DFT results

formula & case & method & remark & result \\
\hline
alpha-cristobalite SiO$_2$ (101) surface carrying 4.9 × 10¹⁴ single silanols/cm² & band of the symmetric Ir-C stretch of CH bonded to two C and Ir (mixed with the skeletal bend at CH bonded to two C and Ir; one mode per cell) at the reacting site after the step O-H* + Ir(EtCp)(cod) → O-Ir(cod)* + EtCpH (cod = 1,5-cyclooctadiene), cell area 1.6 nm² & GGA-PBEsol & not checked against measurements; another conformer than in r2SCAN+rVV10; the product may have lower forms; rough, from few k-points & in-plane IR intensity per cell (x + y) 9.4 km/mol \\
silicon (001) (clean, 2x1 reconstruction) & band of the wag of PH2 bonded to Si (one mode per cell) at the reacting site after the step PH3(g) → PH2* + H* (at the two atoms of one dimer (bare Si and bare Ge)), cell area 2.4 nm² & rev-vdW-DF2 & not checked against measurements; the product may have lower forms & IR band intensity per simulation cell (electric field along the surface normal) 1.8 km/mol \\